At the LDA level, a bilayer of H-MoSeTe (Se-Mo-Te from the bottom) on H-MoSeTe (Te-Mo-Se from the bottom) sliding from AbA BcB to AbA CaC stacking (sites labeled bottom to top, uppercase for anions and lowercase for cations) (remark: not checked against measurements) shows a shear DW energy (FK model) of 1.089 eV/nm, a γ$_{DW}$ (tensile, Frenkel-Kontorova) of 1.723 eV/nm and a FK-model width of a tensile domain boundary of 5.03 nm.

According to rev-vdW-DF2, a P-stacked bilayer of GaSe-type InS on the sliding path AbbA/BccB → AbbA/CaaC (sites labeled bottom to top, uppercase for anions and lowercase for cations) (remark: not checked against measurements) has a shear DW energy (FK model) of 0.670 eV/nm, a γ$_{DW}$ (tensile, Frenkel-Kontorova) of 1.120 eV/nm and a FK-model width of a tensile domain boundary of 5.53 nm.

At the r2SCAN+rVV10 level, a bilayer of WSSe (Se-W-S from the bottom) on WSSe (S-W-Se from the bottom) sliding from AbA BcB to AbA CaC stacking (at -4% biaxial strain, sites lettered from the bottom, anions in capitals) (remark: not checked against measurements) shows a shear DW energy (FK model) of 0.939 eV/nm, a γ$_{DW}$ (tensile, Frenkel-Kontorova) of 1.480 eV/nm and a FK-model width of a tensile domain boundary of 8.84 nm.

At the r2SCAN+rVV10 level, a parallel bilayer of WSi2N4 sliding from AbBcBbA BcCaCcB to AbBcBbA CaAbAaC stacking (under a vertical pressure of 1 GPa, sites lettered from the bottom, anions in capitals) (remark: not checked against measurements) shows a shear DW energy (FK model) of 1.923 eV/nm, a γ$_{DW}$ (tensile, Frenkel-Kontorova) of 3.205 eV/nm and a FK-model width of a tensile domain boundary of 10.81 nm.

According to r2SCAN+rVV10, an antiparallel bilayer of Bi2SeTe2 sliding from AbCaB CbAcB to AbCaB AcBaC stacking (sites labeled bottom to top, uppercase for anions and lowercase for cations) (remark: not checked against measurements) has a shear DW energy (FK model) of 0.832 eV/nm, a γ$_{DW}$ (tensile, Frenkel-Kontorova) of 1.356 eV/nm and a FK-model width of a tensile domain boundary of 6.29 nm.

According to r2SCAN+rVV10, parallel-stacked bilayer H-WTe$_{2}$ sliding from AbA BcB to AbA CaC (sites labeled bottom to top, uppercase for anions and lowercase for cations) (remark: not checked against measurements) has a shear DW energy (FK model) of 0.883 eV/nm, a γ$_{DW}$ (tensile, Frenkel-Kontorova) of 1.373 eV/nm and a FK-model width of a tensile domain boundary of 6.23 nm.